Computed values

[r2SCAN+rVV10] SiTe in Cmc21: calculated volume deformation potential aV of the bandgap = -1.08 eV, pressure coefficient of the energy gap (dE_g/dp) = 47.2 meV per GPa, calculated dE_g^dir/d ln V = -1.80 eV